{"compound": "orthorhombic In2LaPt", "space_group": "Cmcm, orthorhombic", "method": "DFT (r2SCAN)", "electronic DOS in a window of about ±0.2 eV centered on the Fermi energy [states/eV per atom]": 0.616}
{"compound": "orthorhombic WMo2CrC4", "space_group": "Imm2, orthorhombic", "system": "Imm2 order with 44% unlike pairs", "method": "SCAN+rVV10", "remark": "doubtful: it includes the strain energy of another functional's geometry", "E_f [eV/atom]": -0.03}
{"compound": "cubic xenon (Xe)", "space_group": "Fm-3m, cubic", "system": "started as R-3m", "method": "HSE06+D3", "ρ_calc [g/cm^3]": 3.011, "mean nearest-neighbour (NN) spacing [angstrom]": 4.678, "lattice constant a [angstrom]": 6.616, "shortest interatomic distance involving Xe [angstrom]": 4.678, "measured": "a = 6.24 Å (fcc); Xe (solid, Fm-3m): density 3.6 g/cm³"}
{"compound": "tetragonal MgCoPd2B", "space_group": "P4/mmm, tetragonal", "method": "DFT (PBEsol)", "atomic volume [Å³/atom]": 12.9}